{"compound": "Si(111) with one H on each top Si atom", "system": "etch step (*Si)GeH(OH)2 + H2O(g) → *SiH + GeH(OH)3(g) (H2O breaking the last Ge-Si back bond), 1.15 nm² supercell", "method": "r2SCAN+rVV10", "remark": "not checked against measurements", "adsorption energy before reaction (negative if bound) [eV]": -0.42, "reaction energy (from the separated reactants to the separated products) [eV]": 0.10, "reaction energy (from the separated reactants to the adsorbed products, before desorption) [eV]": -0.12, "desorption energy of the gaseous product [eV]": 0.23}
{"compound": "a-SiO2 surface with OH coverage of 4.1 nm⁻²", "system": "etch step (*O)SiF3 + SF4(g) → *OSF3 + SiF4(g) (SF4 breaking the last Si-O back bond; once the site has reacted with 2 HF), initial coordination shell of the reacting Si: 3 F at 1.56, 1.57 and 1.57 Å plus 1 O at 1.60 Å, scissile bond 1.60 Å, supercell area 1.45 nm²", "method": "HSE06-D3(BJ)//r2SCAN+rVV10 with a CCSD(T) cluster correction", "remark": "not checked against measurements; one patch of a glass that a learned potential made; one site of one small amorphous model; the surface is metastable, as it has a lower form", "adsorption energy before reaction (negative if bound) [eV]": -0.41, "reaction energy (from the separated reactants to the separated products) [eV]": 0.33, "reaction energy (from the separated reactants to the adsorbed products, before desorption) [eV]": -0.06}
{"compound": "H-terminated Ge(111) (one H per surface Ge atom)", "system": "etch step (*Ge)3GeF + H2O(g) → (*Ge)2GeF(OH) + *GeH (H2O breaking the Ge-Ge back bond), cell area 1.25 nm²", "method": "rev-vdW-DF2//r2SCAN+rVV10", "remark": "not checked against measurements", "adsorption energy before reaction (negative if bound) [eV]": -0.28, "reaction energy (from the separated reactants to the product) [eV]": 0.60}
{"compound": "H/Si(001)-(2×1)", "system": "reaction GaCl3(g) + H* → GaCl2* + HCl(g) (exchange with a surface group; the two bonds swap partners) at a surface Ge atom next to Ge, 2.36 nm² supercell", "method": "ωB97M-V//r2SCAN+rVV10", "remark": "not checked against measurements", "adsorption energy before reaction (negative if bound) [eV]": -0.69, "reaction energy (from the separated reactants to the separated products) [eV]": 0.01, "reaction energy (from the separated reactants to the adsorbed products, before desorption) [eV]": -0.34, "desorption energy of the gaseous product [eV]": 0.36}